First-principles data

* Cr3 Si1 Ti2 (space group P6_3/mmc): PBE formation energy -0.34 eV per atom
* ordered SnS0.75Se1.25 (space group Cm): PET-OMAD-S+D3(BJ) (machine-learned potential) formation energy -0.44 eV per atom
* Al1 Ga1 N1 Sb1 (space group R3m): PBE formation energy 0.04 eV per atom
* ordered Si0.5Sn0.5 (space group Cm): LDA (remark: doubtful: it includes the strain energy of another functional's geometry) formation energy 0.13 eV per atom
* Ge1 Si1 W1 (space group Pm): PET-OMAD-S (machine-learned potential) formation energy -0.22 eV per atom
* tetragonal strontium hafnium oxide (space group I4/mcm): PBEsol formation energy -3.48 eV per atom; vs experiment: SrHfO3 (Pnma): formation enthalpy -426.26 kcal/mol, or -3.6969 eV/atom (298 K)
* Ge2 S1 Sb2 Te4 (space group Cm): r²SCAN (remark: doubtful: it includes the strain energy of another functional's geometry) formation energy -0.05 eV per atom
* ordered W0.5Mo0.5O3 (space group Pmm2): r²SCAN (remark: doubtful: it includes the strain energy of another functional's geometry) formation energy -2.19 eV per atom